DFT results

DFT (r2SCAN) gives a neutral vacancy on the tungsten sublattice in YWN2 [No. 194] (W-rich limit) a defect formation energy of 0.98 eV.
r2SCAN+rVV10 predicts that a neutral vacancy on the cadmium sublattice in CuCd2GaTe4 [No. 121] (Cd-rich limit) has a defect formation energy of 1.75 eV.